When the Hf_Al defect in wurtzite aluminum nitride (P63mc) (charge -1, spin 1, about Cs symmetry, nucleus: Al with 4 N at 1.81 to 1.90 Å, 3.24 Å from the atom with the most spin, mean of 2 alike) is calculated with r2SCAN on HSE06 geometries (remark: the ground state is unsure; the sign means little, as η is near 1), the quadrupole coupling eQVzz/h of ²⁷Al is 3.40 MHz.
When N_O-Hf_Al in θ-aluminum oxide (charge -1, spin 1/2, on the Al site with 6 O at a mean 1.93 Å and the O site with 4 Al at a mean 1.93 Å, about Cs symmetry, nucleus: Al with 6 O at 1.83 to 2.02 Å, 4.44 Å from the atom with the most spin) is calculated with DD-PBE0 on HSE06 geometries, the quadrupole coupling eQVzz/h of ²⁷Al is -5.16 MHz and the net spin on the atom (in its Voronoi cell) is 0.008 electrons.